HSE06 hybrid DFT gives the Mn_Si defect in Si-I (net charge: +1, number of unpaired electrons: 2) (remark: from a small supercell, whose images affect the defect strongly) an interatomic separation r(Mn-Si) for the 4 Si atoms closest to Mn of 2.49 Å and a spring constant along the Mn–Si axis for each of the 4 nearest Si atoms of 5.0 eV/Å².